When Ir₄Rh₂Cr (space group No. 12) is calculated with r2SCAN, the E_f is -0.1 eV atom⁻¹.
When Ga₆PtK (space group No. 123) is calculated with PBEsol, the volumetric mass density is 6.94 g/cm3 and the total DOS at the Fermi energy is 0.30 per eV per atom.
We ran r2SCAN+rVV10 on Sn₂SeS₃ (space group No. 166) and found that its volumetric mass density is 4.74 g/cm3, its ΔE vs. competing phases is 6 meV per atom and its cohesive energy is 3.64 eV atom⁻¹.
When SnAl₅As₃Te (space group No. 8) is calculated with r2SCAN, the volumetric mass density is 3.92 g/cm3, the ΔE vs. competing phases is 81 meV per atom and the cohesive energy is 3.60 eV atom⁻¹.